* Cl substituting for Si at the Σ3 (112)[1-10] symmetric tilt grain boundary in fluorite CoSi2, 0.96 solute atoms per nm²: r2SCAN nearest-neighbor Cl-Co distance (shortest) 2.22 Å, nearest-neighbor Cl-Si distance (shortest) 2.64 Å, net Bader charge of the Cl solute atom -0.58 e, change in grain boundary normal expansion with respect to the clean boundary 0.02 Å